Compound & Symmetry & System & Functional & Remark & Result \\
\hline
aqueous acid attack by H3O⁺ on cluster-modeled In2O3 (InF2(H2O)-OIn(OH)2(H2O)) with hydrolytic In-O bond rupture & - & 3 additional explicit water molecules, 1 M etchant, hydrolysis & ωB97M-V/C-PCM//B3LYP-D4 & this method missed its lab check; the change with temperature is unreliable; the metal has fewer neighbors than in many solids, so may react far more easily than its film; the metal may hold too few waters; ωB97M-V's barriers on metals are below measured ones; forms with a further bridge, which can be much lower, were left out & log10 of the pseudo-first-order Eyring rate constant per bond in s⁻¹ at 80 °C and 1 mol/L etchant 3.5; log10 of the pseudo-first-order Eyring rate constant per bond in s⁻¹ at 160 °C and 1 mol/L etchant 5.1 \\
Mo & Im-3m & randomly placed interstitial N atoms, 12.0 per 100 lattice sites & DFT-PBEsol & - & ρ 10.1 g/cc; volumetric strain with respect to the ideal crystal with an equal number of sites (error bar of at least 0.5 percentage points) 5.8 % \\
NH2/NH-terminated a-Si3N4 (4.3 NH2 nm⁻², 4.3 NH nm⁻²) & - & surface N atom (bonded to 2 H and Si, and to Al of the adsorbate; 0.9 Å below the adsorbate-free surface's top heavy atom) beside intact adsorbed AlMe3, adsorbed at a surface density of 0.86 × 10¹⁴ per cm² & r2SCAN ΔSCF on r2SCAN+rVV10 geometries & its lab check passed, but had no case like this; one small patch, and a learned potential made the glass; the surface is metastable, as it has a lower form & N 1s binding energy (referenced to the vacuum level of the adsorbate-free surface, calibrated to one measured line) 403.30 eV; N 1s BE shift from the substrate signal 2.28 eV; initial-state contribution to the N 1s core-level shift relative to the substrate peak 1.59 eV; ΔBE_final(N 1s) vs. substrate peak 0.69 eV \\
the gas-phase reaction Hf(NMe2)3(OPh) → Hf(NMe2)3 + OPh & - & - & a collision-limit estimate on ωB97M-V//PBE0-D3(BJ) & not checked against measurements & upper bound on log10(k∞/s⁻¹) at 200 °C -30.8; upper bound on log10(k∞/s⁻¹) at 300 °C -22.0; upper bound on log10(k∞/s⁻¹) at 400 °C -15.9 \\
amorphous Ta2O5 with 4.7 OH per nm² & - & reaction MoCl5 → MoCl4* + Cl* at a full inhibitor layer of ethanol (bound by EtOH + OH* → C2H5O* + H2O; 4.7 per nm²), less one molecule per cell,, 1.27 nm² cell & rev-vdW-DF2//r2SCAN+rVV10 & not checked against measurements; one patch of a glass that a learned potential made; other bonds change too; the slab has a lower form & reaction energy before product desorption, relative to the separated reactants -0.07 eV \\
the reaction SiClN(C(CH3)(NCH3))(CH3)* → Me-amd* + SiCl* on Co/Si-terminated CoSi(100) & - & Me-amd: N,N'-dimethylacetamidinate & harmonic transition-state theory on optB88-vdW//rev-vdW-DF2 & the same calculation in rev-vdW-DF2 missed its lab check on barriers & log10 of the rate constant of the forward reaction in s⁻¹ at 200 °C 12.6; log10 of the rate constant of the forward reaction in s⁻¹ at 300 °C 12.6; log10 of the rate constant of the forward reaction in s⁻¹ at 400 °C 12.6; log10 of the backward rate constant in site⁻¹ s⁻¹ at 300 °C and unit coverages 8.8 \\
the gas-phase dissociative ionization e⁻ + LaH2(OH) → LaH2 + OH⁺ + 2 e⁻ & - & - & PBE0-D3(BJ)//ωB97X-D3(BJ) & not checked against measurements & thermochemical reaction threshold ΔE(0 K) 18.21 eV \\
amorphous In2O3 & - & O atom (bonded to 4 In; 3.30 Å from the defect) at an O vacancy holding one H (charge -1; as H on metal; the missing O was bonded to 3 In; nearest metals In at 1.8 Å, In at 1.9 Å, In at 2.2 Å, In at 3.5 Å and In at 3.5 Å) & DFT (r2SCAN) & such values missed their lab check; a learned potential made the glass; it may ionize in a larger cell; metals trap two of the electrons, and in HSE06 such forms are almost never as stable as charge +1 & ¹⁷O quadrupole coupling C_Q (eQV_zz/h) 2.50 MHz; quadrupole asymmetry parameter η 0.66 \\
compacted amorphous SiO2 & - & reaction Si-O + H2O → Si-OH + H-O of one molecule with one Si-O bond, single typical site: bond length 1.63 Å, Si under attack with 4 O neighbors, departing O with 2 Si neighbors and a bond angle of 131° & r2SCAN+rVV10 & barely checked against measurements; the glass is a bond-switching model; probably about 0.2 eV too low, to judge by coupled cluster on molecules; the attacked bond doesn't fully break & transition-state energy relative to the gas-phase molecule and pristine glass 1.59 eV \\
amorphous In-Ga-Zn oxide (In:Ga:Zn = 2:2:1) & - & O atom (bonded to 3 Ga at 1.87 to 1.93 Å), defect-free, quenched sample 8 & DFT (r2SCAN) & such values missed their lab check; a learned potential made the glass & ¹⁷O quadrupole coupling C_Q (eQV_zz/h) 5.97 MHz; quadrupole asymmetry parameter η 0.51 \\
t-ZrO2:Y (P42/nmc) with 6.25% Y on the cation sublattice and 1.56% charge-compensating V_O on the O sublattice & - & coherent with the (111) plane of the polar phase at -2% biaxial strain, in its own most stable orientation, one SQS supercell (Zr30Y2O63) & r2SCAN+rVV10 & not checked against measurements & ε∞ (mean) 5.02 \\
CHICO adsorbate on Ru(0001) & - & - & optB88-vdW//rev-vdW-DF2 & the same calculation in rev-vdW-DF2 missed its lab check; some starts fell apart, so it may be short-lived & energy of adsorption (negative = exothermic) -3.15 eV; formation energy ΔEf with respect to gaseous H2O, CH4, HI and H2 1.35 eV \\